First-principles data

formula, space group, case, method, remark, result
L12 TiPt3, Pm-3m, -0.5% uniaxial strain along [001], DFT-PBEsol, -, Fermi velocity averaged over the Fermi surface 2.457 10⁵ m/s; energy relative to the unstrained structure 0.251 meV per atom; stress along the uniaxial loading direction (positive for tension) -1.166 GPa
PtRuW2, "P4/mmm, #123", -, r²SCAN-L, -, Fermi velocity averaged over the Fermi surface 6.108 10⁵ m/s
MoTaW2, "Fm-3m, #225", -, hybrid DFT (HSE06), doubtful, Fermi velocity averaged over the Fermi surface 9.605 10⁵ m/s
MoNb2Ru, "P4/mmm, #123", -, DFT-PBEsol, doubtful, Fermi velocity averaged over the Fermi surface 3.734 10⁵ m/s
hcp Ru, P63/mmc, -, MS2, doubtful, Fermi velocity averaged over the Fermi surface 6.594 10⁵ m/s
TiNi2Pt, P4/mmm, -3% biaxial strain in the (001) plane, DFT (r2SCAN), -, Fermi velocity averaged over the Fermi surface 3.361 10⁵ m/s; energy relative to the unstrained structure 29.18 meV per atom; average of the two in-plane principal stresses (tension taken as positive) -12.69 GPa
L12 Ni3Sn, "Pm-3m, #221", under biaxial strain of +1% in the (001) plane, WC, -, Fermi velocity averaged over the Fermi surface 1.489 10⁵ m/s; average of the two in-plane principal stresses (tension taken as positive) 2.511 GPa
FeInRuV, "F-43m, #216", lattice fixed to that of TaRuFeIn, DFT (r2SCAN), doubtful, Fermi velocity averaged over the Fermi surface 2.892 10⁵ m/s; spin polarization ratio near the Fermi energy -19.87 %; maximum local spin moment 2.704 μB; Poisson's ratio (Hill) 0.401
BGeSi2, "C2/m, #12", -, DFT (LDA), -, Fermi velocity averaged over the Fermi surface 8.425 10⁵ m/s
anti-CdI2-type CTa2, -, under biaxial strain of -1.5% in the (11-20) plane, TASK, doubtful, Fermi velocity averaged over the Fermi surface 5.116 10⁵ m/s
CoGeSr2, "R3m, #160", +2% [0001] uniaxial strain, r²SCAN+rVV10, doubtful, Fermi velocity averaged over the Fermi surface 3.057 10⁵ m/s
AuZn3, "Pmm2, #25", lattice fixed to that of AuAg3, DFT-PBEsol, doubtful, Fermi velocity averaged over the Fermi surface 11.01 10⁵ m/s
Ca2In, "I4/mmm, #139", -, DFT (r2SCAN), -, Fermi velocity averaged over the Fermi surface 6.008 10⁵ m/s
AgInSeTe, R3m, "+2.4% biaxial strain in the (0001) plane, other dimensions held", DFT (r2SCAN), doubtful, Fermi velocity averaged over the Fermi surface 3.174 10⁵ m/s
AgIn2Ni, "P3m1, #156", -, DFT (LDA), doubtful, Fermi velocity averaged over the Fermi surface 5.608 10⁵ m/s
SnTi3, "Pm-3m, #221", -, hybrid DFT (HSE06), doubtful, Fermi velocity averaged over the Fermi surface 2.222 10⁵ m/s
AuInNiPd, "Pmmm, #47", -, DFT (LDA), doubtful, Fermi velocity averaged over the Fermi surface 4.208 10⁵ m/s
InSb, "P63/mmc, #194", pressurized to 1 GPa, LDA (VWN), doubtful, Fermi velocity averaged over the Fermi surface 8.516 10⁵ m/s
LiPtSr2, "R3m, #160", lattice fixed to that of Sr2PtZn, DFT (r2SCAN), doubtful, Fermi velocity averaged over the Fermi surface 4.469 10⁵ m/s
PtPdAgIn, Pmmm, -, vdW-DF-cx, doubtful, Fermi velocity averaged over the Fermi surface 5.755 10⁵ m/s
Co2NiTa, "P4/mmm, #123", -, DFT-PBEsol, -, Fermi velocity averaged over the Fermi surface 2.359 10⁵ m/s; maximum local spin moment 0.386 μB; spin-orbit-induced magnetic anisotropy energy (positive for an easy axis) -0.001 meV per atom; magnetocrystalline anisotropy constant K (K > 0 for an easy axis) -0.015 MJ/m³; orbital magnetic moment μ_L of the most magnetic species 0.019 μB
B2 SbSc, -, -, AM05+SOC, doubtful, Fermi velocity averaged over the Fermi surface 2.775 10⁵ m/s
AgW3, Fm-3m, -, DFT (r2SCAN), doubtful, Fermi velocity averaged over the Fermi surface 2.585 10⁵ m/s
ordered Al0.75Ga0.25, "Pm-3m, #221", -, AM05, -, Fermi velocity averaged over the Fermi surface 12.82 10⁵ m/s